cleavage of the Hf–O bond by H<sub>2</sub>O<sub>2</sub> (O–O bond retained) in water for the Hf(OH)<sub>3</sub>-OHf(OH)<sub>3</sub> cluster model of HfO<sub>2</sub>, 3 further explicit waters, etchant at 1 mol/L, an alternative to the lowest path found, a path on which the metal first binds the new group
functional: LC-ωPBE-D3(BJ)/SMD//B3LYP-D4
remark: this method missed its lab check; the metal has fewer neighbors than in many solids, so may react far more easily than its film; the metal may hold too few waters; ωB97M-V's barriers on metals are below measured ones; forms with a further bridge, which can be much lower, were left out
Gibbs energy of activation at 25 °C taken as the largest increase from the reactants or any preceding minimum: 62.6 kJ/mol

cobalt (P6<sub>3</sub>/mmc), randomly distributed substitutional Si on Co sites, 6.2 per 100 lattice sites, begun with parallel moments
functional: PBEsol
approx. Co share of PDOS(E<sub>F</sub>): 100 %
approx. Si share of PDOS(E<sub>F</sub>): 0.0 %

iridium (Fm-3m), C_i-O_Ir defect pair (O off-center), 108-site supercell, 5.16 Å apart, sharing no host neighbours, C beside 6 Ir, O beside 3 Ir
functional: r²SCAN
excess relaxation volume of the pair over the two separated defects combined: -0.2 Å3
maximum displacement d<sub>max</sub> of the host atoms: 0.20 angstrom
Bader charge on C: -0.60 e
nearest C–Ir separation: 2.03 angstrom
Bader charge on O: -0.79 e
nearest O–Ir separation: 2.00 angstrom

nitrogen substituting for oxygen in amorphous indium gallium zinc oxide (In:Ga:Zn = 1:1:2), at an O site originally bonded to Zn at 1.98 Å, In at 2.11 Å, Zn at 2.13 Å, In at 2.21 Å
functional: DD-PBE0
remark: a learned potential made the glass; not checked against measurements, and a related check on crystals missed; one site in one model
trap depth E<sub>c</sub> − E<sub>t</sub> (+1/-1): 1.29 eV
trap level E<sub>t</sub> − E<sub>v</sub> (+1/-1): 2.09 eV

O<sub>2</sub> molecule at an interstitial site in amorphous InGaZnO with an In:Ga:Zn ratio of 4:1:1, at a site beside a void where it rests at charge 0 as a triplet O2 molecule, with O bonded to no metal, and O bonded to In at 2.59 Å
functional: HSE06 (relaxed in HSE06)
remark: a learned potential made the glass; not checked against measurements, and a related check on crystals missed; one site in one model
effective electron correlation energy (U): 0.55 eV

reaction Ru(dmbd)(CO)3* → Ru(CO)3* + dmbd* on Ru(0001) precovered with 7.5 NH per nm², 1.59 nm² cell, dmbd: 2,3-dimethylbutadiene
functional: harmonic transition-state theory on r²SCAN+rVV10//rev-vdW-DF2
remark: the same calculation in rev-vdW-DF2 missed its lab check on clean surfaces' barriers; a lower path may have been missed; only an estimate, as no saddle converged; may be too fast, as any rise to the separated fragments isn't counted
log10 of the forward rate constant in s⁻¹ at 200 °C: -0.3
log10 of the forward rate constant in s⁻¹ at 300 °C: 2.4
log10 of the forward rate constant in s⁻¹ at 400 °C: 4.3
log10(s<sub>r</sub>) at 300 °C, with s<sub>r</sub> the reactive sticking coefficient without blocking by the layer: 0.0

Cu (Fm-3m), step along [1-12] on the (110) surface, unreconstructed, one layer high, from the vicinal (5 3 -1) surface with terraces 4.1 Å wide
functional: r²SCAN+rVV10 on rescaled PBEsol geometries
remark: rough, as it depends on the slab's thickness; such dipoles came out smaller than the few measured ones
dipole moment per step-edge period μ<sub>step</sub> (positive for a work function decrease): 0.013 D

isolated neutral Rb–Tl atom pair, lowest electronic state found, relative to the separate atoms
functional: scalar-relativistic Hartree-Fock
remark: not checked against measurements
V(r = 0.8 Å): 692.9 eV
V(r = 0.9 Å): 429.9 eV
V(r = 1 Å): 273.0 eV

surface-fluorinated monoclinic ZrO<sub>2</sub>(-111) (F coverage: 18.0 atoms/nm²), ligand transfer F* + SiHCl(CH3)2 → Cl* + SiHF(CH3)2, which hands Cl to a top Zr atom (originally bonded to 5 F and 3 O), 1.33 nm² cell
functional: r²SCAN+rVV10
remark: this method missed its lab check on barriers; a lower path may exist; includes a rearrangement after desorption; the starting site has a lower form; the surface is metastable, as it has a lower form
effective activation energy E<sub>a</sub>,eff (largest uphill climb from any state to a later one, desorption included): 1.61 eV

Pt_6 on Si(111) terminated with 1 ML CH<sub>3</sub>, counted as one CH<sub>3</sub> per top Si atom, lowest form found, unreacted with the surface
functional: PBEsol
remark: the same calculation in r2SCAN+rVV10 missed its lab check; a larger cell may hold a lower, longer shape; rests on an intact structure that is metastable against reacting with the surface
formation energy per atom with respect to bulk metal: 2.51 eV
fragmentation energy, N → 4 + 2 atoms, both fragments adsorbed: 3.57 eV

gallium arsenide (F-43m), As-core 30° Shockley partial with As on the Ga site,, Burgers vector 1/6⟨112⟩, line along ⟨110⟩, glide plane (111), core structure: glide set, with its core atoms paired along the line, one defect per 16.0 Å of line
functional: r²SCAN
remark: this method missed its lab check in Si
E<sub>b</sub> to the dislocation (E<sub>b</sub> > 0 attractive), E<sub>F</sub> − E<sub>VBM</sub> = 0.1 eV: 0.35 eV
E<sub>b</sub> to the dislocation (E<sub>b</sub> > 0 attractive), E<sub>F</sub> − E<sub>VBM</sub> = 0.65 eV: 1.12 eV

the gas-phase reaction Si(CH3)3(N(CH3)2) + Si(OH)2(OSiH3)2 → Si(CH3)3(OSi(OH)(OSiH3)2) + HN(CH3)2, second reactant: a molecular model of a geminal silanol; surface modeled: silica
functional: r²SCAN-D4//ωB97X-D3(BJ)
remark: not checked against measurements
enthalpy of activation at 298 K (singlet pathway, from separated reactants): 19.1 kJ/mol

the gas-phase reaction SiCl3(CH2CH2CH3) + cyclo[NHSiH2NHSiH2] → SiCl2(CH2CH2CH3)(cyclo[NSiH2NHSiH2]) + HCl, second reactant: a molecular model of a silazane ring of two Si; surface modeled: silicon nitride
functional: PBE0-D3(BJ)//ωB97X-D3(BJ)
remark: not checked against measurements; a structure keeps a stray imaginary mode
molar reaction enthalpy Δ<sub>r</sub>H at T = 298 K: -0.6 kJ/mol

the gas-phase reaction TeClI → TeCl + I
functional: ωB97M(2)//PBE0-D3(BJ)
remark: spin-orbit coupling is treated only roughly
DH_298 (bond dissociation enthalpy): 156.0 kJ/mol

2-atom Co nanocluster on adsorbate-free beta-Si<sub>3</sub>N<sub>4</sub>(0001), lowest flat-lying form
functional: r²SCAN+rVV10
remark: the surface is metastable, as it has a lower form
shortest intracluster Co–Co distance: 2.38 angstrom
distance to the nearest surface N atom: 1.84 angstrom
Bader charge transfer from the cluster to the support (positive when the cluster loses electrons): 0.97 e
m<sub>s</sub> of the cluster (Hirshfeld, net): 4.1 μ_B
metal–support adhesion energy of the whole cluster, with the free cluster held in its adsorbed shape (positive if bound): 6.90 eV

the reaction HCHO* → HCO* + H* on Ni(111)
functional: rev-vdW-DF2
remark: not checked against measurements
surface reaction energy ΔE, each adsorbate in its own cell: -0.39 eV

a-SiO<sub>2</sub> slab with 4.1 surface OH per nm², reaction O-H* + Ru(tmm)(CO)3 → O-Ru(CO)3(tmm·H)* (Ru(tmm)(CO)3 = tricarbonyl(trimethylenemethane)ruthenium) at a full inhibitor layer of 1,3-dimethylimidazol-2-ylidene (bound by IMe + H* → C5H9N2*; 0.7 per nm²), 1.45 nm² cell
functional: ωB97M-V//r²SCAN+rVV10
remark: not checked against measurements; one patch of a glass that a learned potential made; the slab has a lower form
transition-state energy relative to the separated reactants: 0.74 eV
activation energy from the adsorbed state: 1.49 eV
TS energy on the inhibited surface relative to that on the uninhibited surface, each at its best site: 0.61 eV
energy of the adsorbed products relative to the separated reactants: -0.64 eV

gas-phase reaction InCl2(NEtMe) → InCl2(NHMe) + C2H4
functional: ωB97M-V//PBE0-D3(BJ)
remark: not checked against measurements
ΔH(298 K) of reaction: 81.8 kJ/mol
Gibbs free energy change of the reaction at 298 K and 1 bar: 31 kJ/mol
Gibbs free energy change of the reaction at 500 K and 1 bar: -4 kJ/mol
Gibbs free energy change of the reaction at 700 K and 1 bar: -39 kJ/mol

single-layer Ga<sub>2</sub>S<sub>3</sub> with an α-In<sub>2</sub>Se<sub>3</sub>-type structure, at +4% biaxial strain, in a form with sixfold metals and the middle anion moved towards a lower metal, on the polar form's lattice
functional: r²SCAN
remark: not checked against measurements
ΔE<sub>tot</sub> w.r.t. the polar polymorph: 0.67 meV per 5-atom cell

aqueous-phase reaction between H<sub>2</sub>O<sub>2</sub> and Hf(OH)<sub>3</sub>(OHfF(OH)<sub>2</sub>) producing HfF(OH)<sub>2</sub>(OOH) and Hf(OH)<sub>4</sub>, undissociated molecules at 1 mol/L in pure water, no explicit solvent
functional: r²SCAN-D4/SMD//B3LYP-D4
remark: checked against only a few measurements
Gibbs free energy change for the reaction at 25 °C: 0.0 kJ/mol

amorphous Al2O3 with 7.2 OH per nm², Al atom (in C6H19AlN3; bonded to 3 N, and to O of the surface) of reacted Al(NMe2)3 (turned into C6H19AlN3 (with H from the slab, on Al and O)), coverage 0.90 per nm²
functional: PBEsol ΔSCF on r²SCAN+rVV10 geometries
remark: its lab check passed, but had no case like this; one small patch, and a learned potential made the glass; the surface is metastable, as it has a lower form; its calibration, in a metal, may not carry over; other products may be lower
Al 2p3/2 binding energy (referenced to the vacuum level of the adsorbate-free surface, calibrated to one measured line): 79.05 eV

low-k organosilicate glass (SiCOH) with a 2:3 CH3:Si ratio (Si<sub>27</sub>C<sub>18</sub>O<sub>45</sub>H<sub>54</sub> supercell), reaction Si-CH3 + HCl → Si-Cl + CH4 of one molecule with one Si-CH3 bond, at one 1.85 Å bond picked as typical, with the attacked Si bonded to 3 O and 1 C, and the leaving C to 3 H and 1 Si at angles of 108°, 112° and 113° to the bond, in the product
functional: r²SCAN+rVV10
remark: the glass is a bond-switching model
Bader charge on the attacked Si atom: 3.20 e
Bader charge of the chlorine from the molecule: -0.77 e

rhodium silicide (Pnma), stoichiometric crystal
functional: r²SCAN + transition-state theory with r²SCAN vibrations
remark: this method missed its lab check on diffusion in compounds; a lower path may exist
diffusion activation energy Q of Si in the c direction at 300 °C (net atomic transport, not tracer): 3.41 eV
log10 of the mass-transport (non-tracer) diffusion coefficient of Si along the c axis in cm²/s at 100 °C: -46.0
log10 of the mass-transport (non-tracer) diffusion coefficient of Si along the c axis in cm²/s at 300 °C: -29.9
log10 of the mass-transport (non-tracer) diffusion coefficient of Si along the c axis in cm²/s at 400 °C: -25.5
D<sub>0</sub> of Si for net transport (not tracer), ∥ c: 1 cm²/s
activation volume for net-transport (non-tracer) diffusion of Si along the c axis: 0.18 atomic volumes

gas-phase reaction SiH3(iPr) → SiH4 + propene
functional: PBE0-D3(BJ)
transition-state imaginary wavenumber (magnitude): 1095 cm^-1
breaking C-H bond length in the transition state: 1.584 angstrom
breaking Si-C bond length in the transition state: 2.205 angstrom
interatomic distance between silicon and hydrogen in the transition state, for the bond that forms: 1.610 angstrom

bond cleavage in TiI4* giving TiI3* + I* on Si-terminated C54-TiSi2(111) after preadsorption of 17.6 Ti atoms nm⁻², 1.36 nm² cell
functional: harmonic transition-state theory on r²SCAN+rVV10//rev-vdW-DF2
remark: the same calculation in rev-vdW-DF2 missed its lab check on clean surfaces' barriers; an adsorbed state may be short-lived; it may split as it lands; may be too fast, as any rise to the separated fragments isn't counted
log10 of the forward rate constant in s⁻¹ at 200 °C: 11.0
log10 of the forward rate constant in s⁻¹ at 300 °C: 11.3
log10 of the forward rate constant in s⁻¹ at 400 °C: 11.5

magnesium oxide, C atom occupying an O lattice site, charge +4, C relaxed off the site, like an interstitial beside a vacancy, no free-carrier scattering
functional: r²SCAN + T-matrix and Boltzmann transport
remark: this method missed its lab check on dopants that give free carriers; the defect's scattering is probably a little low
lattice contribution to the thermal conductivity at room temperature with 1 × 10¹⁷ defects per cm³: 53.7 W/(m·K)
k<sub>L</sub> (300 K, defect conc. 1e18 cm⁻³): 53.3 W/(m·K)
lattice heat conductivity for 1 × 10¹⁹ defects per cubic centimeter at room temperature: 49.6 W/(m·K)
lattice thermal conductivity at room temperature for a defect concentration of 1 × 10²⁰ cm⁻³: 32.6 W/(m·K)
lattice thermal conductivity κ<sub>L</sub> (300 K, 1e21 defects/cm³): 13.1 W/(m·K)

gaseous CuO2, name: copper dioxide
functional: ωB97X-D3(BJ)
remark: a ground state's spin is unsure
harmonic frequency ω_1 (of 4 modes, lowest first): 102 cm^-1
harmonic frequency ω_2 (of 4 modes, lowest first): 168 cm^-1
harmonic frequency ω_3 (of 4 modes, lowest first): 620 cm^-1
harmonic frequency ω_4 (of 4 modes, lowest first): 691 cm^-1

Hf<sub>0.5</sub>Zr<sub>0.5</sub>O<sub>2</sub> in the tetragonal P42/nmc phase with 6.25% silicon substitution on the cation sublattice, clamped to the polar phase's (111) plane at -2% biaxial strain, in its own lowest orientation, one quasi-random Hf15Zr15Si2O64 cell
functional: PBEsol
remark: the same calculation in r2SCAN+rVV10 missed its lab check; the tetragonal cell is distorted, and is tetragonal only on average
total energy relative to the ferroelectric orthorhombic (Pca2_1) film: -55.4 meV per formula unit

coincidence interface of Ru(0001) with β-Si3N4(0001), matched at 25:3 surface cells, rotated by 30°, Si3N4 strained by 2.6% and 2.6%
functional: RPBE
remark: the same calculation in r2SCAN missed its lab check; an idealized interface
work of adhesion per unit area: 1.97 J/m2

a-HfO<sub>2</sub> slab with 6.7 surface OH per nm², reaction HfCl4 → HfCl3* + Cl* at a full inhibitor layer of acetic acid (bound by AcOH + OH* → C2H3O2* + H2O; 6.7 per nm²), less one molecule per cell,, 1.19 nm² cell, gas at 10 Pa
functional: transition-state theory on r²SCAN+rVV10
remark: not checked against measurements; one patch of a glass that a learned potential made; the product can fall back, so it assumes a further step that takes 1 s; with estimated vibrations
log10(net TOF / s⁻¹) at 150 °C, without competing reactions: -13.7
log10(net TOF / s⁻¹) at 250 °C, without competing reactions: -11.0
log10(net TOF / s⁻¹) at 350 °C, without competing reactions: -10.0

formation of CH<sub>2</sub>C(O)CHCC* and H* from adsorbed CH<sub>2</sub>C(O)CHCCH on (010)-oriented ScSi with Sc/Si surface termination (Miller indices for c < a < b)
functional: optB88-vdW//rev-vdW-DF2
remark: not checked against measurements
surface reaction energy ΔE, each adsorbate in its own cell: 0.14 eV

gas-phase reaction e + OsBr → Br⁺ + Os + 2e
functional: CCSD(T)//ωB97X-D3(BJ)
remark: not checked against measurements; includes a large, rough spin-orbit shift
thermochemical onset at 0 K: 14.51 eV